We ran DFT (r2SCAN) on the (110) surface of Sr2MnSbO6 [#87] (remark: may be polar) and found that its surface energy γ is 1.33 J/m^2.
We ran r²SCAN+rVV10 on the bismuth palladium telluride BiPd2Te3 [#164] and found that its shear modulus μ is 23 GPa and its Young's modulus is 62 GPa.
When the Ba-Mg-Bi compound BaMgBi2 [#139] is calculated with r²SCAN+rVV10, for the best-conducting or the mean polarisation, the energy of the lowest-lying plasmon mode for the most conducting or the mean polarization is 1.65 eV.
We ran HSE06+D3 on Ag2BeSiTe4 [I-4] and found that its computed smallest direct gap is 2.03 eV, its density ρ is 5.97 g/cm3 and its formation energy with respect to competing phases is 6 meV per atom.